| formula | case | method | remark | result |
|---|---|---|---|---|
| the reaction CH3C(CH2)C(CH3)CH3* → dmbd* + H* on Al-terminated RuAl(100) | dmbd: 2,3-dimethylbutadiene | harmonic transition-state theory on optB88-vdW//rev-vdW-DF2 | the same calculation in rev-vdW-DF2 missed its lab check on barriers | log10 kf(200 °C) in s⁻¹ 1.0; log10 kf(300 °C) in s⁻¹ 3.0; log10 kf(400 °C) in s⁻¹ 4.5; common logarithm of the rate constant of the back reaction in s⁻¹ per site, at 300 °C and unit coverages 0.9 |
| reaction dmpd* + O* → CH3C(CH)CHC(CH2)CH3* + OH* on Ru(10-15) | dmpd: 2,4-dimethylpentadienyl | harmonic transition-state theory on rev-vdW-DF2 | this method missed its lab check on barriers | log10 of the forward rate constant in s⁻¹ at 200 °C, per site at unit coverages -5.7; log10 of the forward rate constant in s⁻¹ at 300 °C, per site at unit coverages -2.3; log10 of the forward rate constant in s⁻¹ at 400 °C, per site at unit coverages 0.0; common logarithm of the rate constant of the back reaction in s⁻¹ per site, at 300 °C and unit coverages 2.8 |
| dissociation of adsorbed CHCHCHCHCHCHO into adsorbed CHCHCHCHCHCO and H on Rh(111) | - | harmonic transition-state theory on r2SCAN+rVV10//rev-vdW-DF2 | the same calculation in rev-vdW-DF2 missed its lab check on barriers; the slab's lower magnetic state isn't used | log10 kf(200 °C) in s⁻¹ 10.2; log10 kf(300 °C) in s⁻¹ 10.7; log10 kf(400 °C) in s⁻¹ 11.1; common logarithm of the rate constant of the back reaction in s⁻¹ per site, at 300 °C and unit coverages 6.4 |
| dissociation of adsorbed CHCCCH into adsorbed CHCCC and H on Mo(321) | - | harmonic transition-state theory on rev-vdW-DF2 | this method missed its lab check on barriers | log10 kf(200 °C) in s⁻¹ 8.0; log10 kf(300 °C) in s⁻¹ 8.9; log10 kf(400 °C) in s⁻¹ 9.5; common logarithm of the rate constant of the back reaction in s⁻¹ per site, at 300 °C and unit coverages 4.6; log10 of the fraction of gas-phase collisions with the surface that lead to reaction at 300 °C 0.0 |
| the reaction Ir(CH2CHCH2)3* → Ir(CH2CHCH2)2* + CH2CHCH2* on Si-terminated IrSi(011) (axes b < a < c) | - | harmonic transition-state theory on rev-vdW-DF2 | this method missed its lab check on barriers; the barrier may be far too high, as the path may not begin at the reactant's lowest pose; DFT didn't follow the whole path | log10 kf(200 °C) in s⁻¹ 4.4; log10 kf(300 °C) in s⁻¹ 5.9; log10 kf(400 °C) in s⁻¹ 6.9; common logarithm of the rate constant of the back reaction in s⁻¹ per site, at 300 °C and unit coverages -9.4; log10 of the fraction of gas-phase collisions with the surface that lead to reaction at 300 °C 0.0 |
| the reaction Al(CH3CH(CH2)CH3)2(hfac)* → Al(CH3CH(CH2)CH3)2* + hfac* on Al-terminated θ-CuAl2(001) | hfac: hexafluoroacetylacetonate | harmonic transition-state theory on optB88-vdW//rev-vdW-DF2 | the same calculation in rev-vdW-DF2 missed its lab check on barriers; DFT didn't follow the whole path | log10 kf(200 °C) in s⁻¹ 5.5; log10 kf(300 °C) in s⁻¹ 7.0; log10 kf(400 °C) in s⁻¹ 8.1; log10 of the fraction of gas-phase collisions with the surface that lead to reaction at 300 °C 0.0 |
| decomposition SiHF3* → SiHF2* + F* over MnP-structured RhSi (011), Si termination, axes b < a < c | - | harmonic transition-state theory on r2SCAN+rVV10//rev-vdW-DF2 | the same calculation in rev-vdW-DF2 missed its lab check on barriers; only an estimate, as no saddle converged | log10 kf(200 °C) in s⁻¹ 13.0; log10 kf(300 °C) in s⁻¹ 12.8; log10 kf(400 °C) in s⁻¹ 12.5; common logarithm of the rate constant of the back reaction in s⁻¹ per site, at 300 °C and unit coverages 3.3; log10 of the fraction of gas-phase collisions with the surface that lead to reaction at 300 °C -0.3 |
| CH2OH* dissociation into CH2* and OH* on the Al/Ni-terminated NiAl(110) surface | - | harmonic transition-state theory on RPBE//rev-vdW-DF2 | - | log10 kf(200 °C) in s⁻¹ 8.6; log10 kf(300 °C) in s⁻¹ 9.4; log10 kf(400 °C) in s⁻¹ 10.1; common logarithm of the rate constant of the back reaction in s⁻¹ per site, at 300 °C and unit coverages 4.9 |
| the reaction CH2NC* → CH2* + CN* on Ru/Si-terminated CsCl-type RuSi(110) | - | harmonic transition-state theory on rev-vdW-DF2 | this method missed its lab check on barriers | log10 kf(200 °C) in s⁻¹ 3.9; log10 kf(300 °C) in s⁻¹ 5.6; log10 kf(400 °C) in s⁻¹ 6.8; common logarithm of the rate constant of the back reaction in s⁻¹ per site, at 300 °C and unit coverages 6.9 |
| SiBrN(CH3)2* dissociation to N(CH3)2* + SiBr* on Si-terminated MoSi2(112) (tetragonal phase) | - | harmonic transition-state theory on optB88-vdW//rev-vdW-DF2 | the same calculation in rev-vdW-DF2 missed its lab check on barriers | log10 kf(200 °C) in s⁻¹ 11.7; log10 kf(300 °C) in s⁻¹ 11.9; log10 kf(400 °C) in s⁻¹ 12.1 |
| dissociation of adsorbed NHN into adsorbed NH and N on Ir(111) | - | harmonic transition-state theory on r2SCAN+rVV10//rev-vdW-DF2 | the same calculation in rev-vdW-DF2 missed its lab check on barriers | log10 kf(200 °C) in s⁻¹ 0.3; log10 kf(300 °C) in s⁻¹ 2.6; log10 kf(400 °C) in s⁻¹ 4.1; common logarithm of the rate constant of the back reaction in s⁻¹ per site, at 300 °C and unit coverages -9.5 |
| surface reaction CH2NCH(ads) + O(ads) → CH2NC(ads) + OH(ads) on Cu(111) | - | harmonic transition-state theory on r2SCAN+rVV10//rev-vdW-DF2 | the same calculation in rev-vdW-DF2 missed its lab check on barriers | log10 of the forward rate constant in s⁻¹ at 200 °C, per site at unit coverages 7.0; log10 of the forward rate constant in s⁻¹ at 300 °C, per site at unit coverages 8.2; log10 of the forward rate constant in s⁻¹ at 400 °C, per site at unit coverages 9.1; common logarithm of the rate constant of the back reaction in s⁻¹ per site, at 300 °C and unit coverages 2.0 |